Simulation summary

O vacancy with added 2 H near the interface of HfO2 on Si(001), 0.3 Å into the amorphous HfO2 from interface 1, the upper (001) face of Si against HfO2 | r2SCAN (remark: one site in one model; the defect moves or rebonds away from this site; a nearby site is lower; the passivant doesn't stay bonded at the defect; its depth differs with its charge; not checked against measurements) | binding energy (positive if bound) relative to 2 separate atoms of interstitial H 6.9 Å into the amorphous HfO2 (Fermi level at the VBM of Si): 0.43 eV